First-principles data

crystal, symmetry, case, functional, remark, result
Cu-Al compound Cu3Al, "Pmmn, No. 59", "randomly placed Cu atoms on Al sites, c = 6.2/100 per lattice site, or 25% relative to Al sites only", r2SCAN on PBEsol geometries, -, approx. Al share of PDOS(EF) 8 %; approx. Cu share of PDOS(EF) 93 %
one Ne atom on free-standing monolayer 1T-HfS2 with one S vacancy in the upper face, -, saddle-point configuration for penetration, HSE06-D3(BJ) on r2SCAN+rVV10 geometries, -, calculated E_gap(Γ) for a sheet supercell of 47 atoms 0.39 eV
gas-phase reaction Si(nPr)(OMe)3 → SiH(OMe)3 + propene, -, -, PBE0-D3(BJ), -, magnitude of the imaginary vibrational frequency at the first-order saddle point 560 cm-1; TS C-H bond distance (cleaving bond) 1.788 Å; TS Si-C bond distance (cleaving bond) 2.139 Å; transition-state Si-H bond length (bond being formed) 1.587 Å
"bare Si(100), with buckled dimers (p(2×2))", -, "intact adsorbed CoCp(CO)2, coverage 0.85 per nm²", r2SCAN on r2SCAN+rVV10 geometries, "partly dissociated, with a bond stretched by over 18%", "vacuum level (VL) shift due to the adsorbate, referenced to the adsorbate-free surface -0.99 eV"
single Nb adatom on a free-standing pristine 1H-WS2 monolayer, -, -, r2SCAN+rVV10, this method missed its lab check; a lower state that displaces an atom of the sheet isn't counted, "binding energy at the global-minimum site with respect to the free atom, positive if bound 2.07 eV; energy change on moving one Nb atom from the bulk to its most stable site 4.70 eV"
gaseous Ru(CO)3, -, -, ωB97M-V//ωB97X-D3(BJ), -, multiplicity of the most stable spin state 1
the gas-phase ion-pair formation e⁻ + Al(SiMe3)Cl → Al(SiMe3)⁺ + Cl⁻ + e⁻, -, -, r2SCAN-D4//ωB97X-D3(BJ), not checked against measurements, thermodynamic threshold (T = 0 K) 7.13 eV
adsorbed N(CH3)2 on the (111) surface of molybdenum, -, in-plane cell area 1.2 nm², rev-vdW-DF2, "a forced packing, past saturation", "mean formation energy per adsorbate at 6.7 per nm², referenced to CH4(g), NH3(g) and H2(g) 1.43 eV; mean formation energy per adsorbate at 7.5 per nm², referenced to CH4(g), NH3(g) and H2(g) 1.95 eV"
Al substituting for Ru at the Σ3 (111)[1-10] symmetric tilt grain boundary in CsCl-type RuAl, -, 6.49 solute atoms/nm², LAK + Landauer transport, the same calculation in r2SCAN missed its lab check on pure metals' clean boundaries; may not be converged, "solute contribution to the specific grain boundary resistance 1.49 fΩ m²; resistance-area product 3.02 fΩ m²; ⟨R⟩, average electron reflection probability 80.7 %; G/A (Landauer) 0.2675 ×10¹⁵ S/m²"
"N–As pair (neutral atoms, isolated)", -, "lowest-energy state found, with respect to the isolated atoms", scalar-relativistic LDA, not checked against measurements, interaction energy at a separation of 1.5 Å -6.195 eV
4H-SiC, P63mc, "interstitial Sn, in the lowest form on its migration path", DFT (r2SCAN), depends on the cell's size; not checked against measurements, V_rel (q = 0) 25.2 Å^3
"Sc–Ni pair (neutral atoms, isolated)", -, lowest-energy electronic solution found, scalar-relativistic r2SCAN, -, HOMO energy at 1.8 Å -3.47 eV